With r²SCAN, we obtain for Ba2Pt6ZnP in R-3m a N(EF) of 0.52 per eV per atom.
With r²SCAN, we obtain for CePu2PN5 in I4/mcm a N(EF) of 0.49 per eV per atom.
Calculations on NbCuIn2 in P4/mmm with r²SCAN yield a N(EF) of 0.23 per eV per atom.
With r²SCAN, we obtain for La2Ni4AgSn3 in P-4m2 a N(EF) of 0.71 per eV per atom.
With r²SCAN, we obtain for Fe4Rh5In in P4/mmm a N(EF) of 0.53 per eV per atom.
Calculations on ScMgPtCu in F-43m with r²SCAN yield a N(EF) of 0.53 per eV per atom.
Calculations on thiospinel CuIr2S4 in Fd-3m with r²SCAN yield a N(EF) of 0.56 per eV per atom.
Calculations on Ba3Zn2In4 in C2/m with r²SCAN yield a N(EF) of 0.20 per eV per atom.
With r2SCAN+rVV10, we obtain for Ag2AsSe2S in Cmc21 a N(EF) of 0.27 per eV per atom.
With r²SCAN, we obtain for Sc4Au5Al in P4/mmm a N(EF) of 0.58 per eV per atom.
Calculations on La4Zn in I4/mmm with r²SCAN yield a N(EF) of 0.88 per eV per atom.
With r²SCAN, we obtain for NiPt3Cu12 in P4/mmm a N(EF) of 0.44 per eV per atom.
With r²SCAN, we obtain for tetraberyllium boride in P4/nmm a N(EF) of 0.087 per eV per atom.
With r²SCAN, we obtain for Mg2ZnIn3 in Cm a N(EF) of 0.34 per eV per atom.
Calculations on In14SnSb in Amm2 with r²SCAN yield a N(EF) of 0.43 per eV per atom.
Calculations on TaPt3 in P63/mmc with r²SCAN yield a N(EF) of 0.45 per eV per atom.
Calculations on BaEuCd4 in P6/mmm with r²SCAN yield a N(EF) of 0.68 per eV per atom.
Calculations on Sc5O in C2/c with r²SCAN yield a N(EF) of 0.85 per eV per atom.
With r²SCAN, we obtain for Ca4Cu3In in Pmm2 a N(EF) of 0.61 per eV per atom.
Calculations on Dy2Au2Sn in P42/mnm with r²SCAN yield a N(EF) of 0.33 per eV per atom.
With r²SCAN, we obtain for CaMgPt2P2 in Pmc21 a N(EF) of 0.16 per eV per atom.
Calculations on Sc6AgGa3 in P21/m with r²SCAN yield a N(EF) of 0.70 per eV per atom.
With r²SCAN, we obtain for SrAu5In2 in Immm a N(EF) of 0.30 per eV per atom.
With r²SCAN, we obtain for Rh4PdPt2 in R-3m a N(EF) of 1.46 per eV per atom.